- tetragonal NbAu2Zn3 [P4/mmm]: PBEsol resistivity times mean free path, ρλ (along c) 10.89 10⁻¹⁶ Ω m²
- tetragonal BaCu2BP [I4mm], keeping the BaIr2BP lattice: PBEsol resistivity times mean free path, ρλ (along c) 34.67 10⁻¹⁶ Ω m²
- tetragonal Ti3AuAl2 [P4/mmm], keeping the Ti3CuAl2 lattice: PBEsol resistivity times mean free path, ρλ (along c) 18.18 10⁻¹⁶ Ω m²
- tetragonal TiCd2 [P4/nmm]: PBEsol resistivity times mean free path, ρλ (along c) 17.40 10⁻¹⁶ Ω m², Poisson's ratio (Hill average) 0.355, longitudinal speed of sound in a polycrystal 3.852 km/s, transverse speed of sound in a polycrystal 1.826 km/s, elastic Debye temperature 229.5 K
- tetragonal BaAuMg2Si [I4mm], keeping the BaAuIn2Si lattice: PBEsol resistivity times mean free path, ρλ (along c) 15.53 10⁻¹⁶ Ω m²
- hexagonal NiIr5 [P-6m2]: r²SCAN+rVV10 resistivity times mean free path, ρλ (along c) 6.534 10⁻¹⁶ Ω m²
- trigonal Cu2AuIn2 [P3m1]: r2SCAN resistivity times mean free path, ρλ (along c) 15.80 10⁻¹⁶ Ω m²
- ScTa3Zr2 [P-62m]: PBEsol resistivity times mean free path, ρλ (along c) 10.31 10⁻¹⁶ Ω m²
- rhombohedral Ta2V3W [R-3m]: r2SCAN resistivity times mean free path, ρλ (along c) 19.92 10⁻¹⁶ Ω m²
- trigonal BaLaCu2Sn2 [P-3m1]: r2SCAN resistivity times mean free path, ρλ (along c) 36.45 10⁻¹⁶ Ω m²
- tetragonal CaTiPt2Al [I-4m2]: r2SCAN resistivity times mean free path, ρλ (along c) 22.35 10⁻¹⁶ Ω m²
- tetragonal Rh2PtInB [P4/mmm]: PBEsol resistivity times mean free path, ρλ (along c) 96.97 10⁻¹⁶ Ω m², Poisson's ratio (Hill average) 0.341, longitudinal speed of sound in a polycrystal 5.077 km/s, transverse speed of sound in a polycrystal 2.495 km/s, elastic Debye temperature 345.8 K
- rhombohedral WNbMo3 [R3m]: r2SCAN resistivity times mean free path, ρλ (along c) 7.681 10⁻¹⁶ Ω m²
- tetragonal ZrNbMo2Ge2 [P4mm]: PBEsol resistivity times mean free path, ρλ (along c) 19.53 10⁻¹⁶ Ω m²
- NbIrNiZn [I-4m2]: r2SCAN (remark: doubtful: two programs disagree under PBEsol) resistivity times mean free path, ρλ (along c) 63.06 10⁻¹⁶ Ω m²
- CaVB4 [P6/mmm], on the lattice of CaNbB4: r2SCAN resistivity times mean free path, ρλ (along c) 19.85 10⁻¹⁶ Ω m²
- MgSc2Ir [P4/mmm], on the lattice of MgSc2Ni: r2SCAN resistivity times mean free path, ρλ (along c) 23.72 10⁻¹⁶ Ω m²
- tetragonal Cu3P2 [P-4m2]: r2SCAN resistivity times mean free path, ρλ (along c) 15.03 10⁻¹⁶ Ω m²
- V3WRu2 [P4/mmm]: r2SCAN resistivity times mean free path, ρλ (along c) 14.18 10⁻¹⁶ Ω m²
- rhombohedral Y2Pt3Si [R-3m], keeping the Y2Rh3Si lattice: r2SCAN resistivity times mean free path, ρλ (along c) 8.528 10⁻¹⁶ Ω m²
- hexagonal MgSi5 [P-6m2]: r2SCAN resistivity times mean free path, ρλ (along c) 6.648 10⁻¹⁶ Ω m²
- tetragonal LaRu2Al2B [P4/mmm]: PBEsol resistivity times mean free path, ρλ (along c) 19.44 10⁻¹⁶ Ω m²
- tetragonal Ca2Sb [P4/nmm]: r2SCAN resistivity times mean free path, ρλ (along c) 66.46 10⁻¹⁶ Ω m²
- tetragonal WRu3Cu2 [P4/mmm], keeping the WPt3Cu2 lattice: r2SCAN resistivity times mean free path, ρλ (along c) 12.04 10⁻¹⁶ Ω m²
- SrPtZn2Si [I4mm]: r2SCAN resistivity times mean free path, ρλ (along c) 13.17 10⁻¹⁶ Ω m²
- LaRu2Ga2 [I4/mmm]: PBEsol resistivity times mean free path, ρλ (along c) 12.23 10⁻¹⁶ Ω m²
- tetragonal TaNb2W3 [P4/mmm]: r2SCAN resistivity times mean free path, ρλ (along c) 7.784 10⁻¹⁶ Ω m²
- trigonal ordered RuSi0.5Ge1.5 [P3m1]: r2SCAN resistivity times mean free path, ρλ (along c) 25.66 10⁻¹⁶ Ω m²
- LaScPd2Ga2 [P-3m1]: r2SCAN resistivity times mean free path, ρλ (along c) 12.66 10⁻¹⁶ Ω m²
- hexagonal LaSi2 [P6_3mc]: r2SCAN resistivity times mean free path, ρλ (along c) 22.05 10⁻¹⁶ Ω m²
- PdInAu2Sn2 [R3m]: PBEsol resistivity times mean free path, ρλ (along c) 13.67 10⁻¹⁶ Ω m²
- Ru2W2CN [I-4m2]: PBEsol resistivity times mean free path, ρλ (along c) 13.47 10⁻¹⁶ Ω m²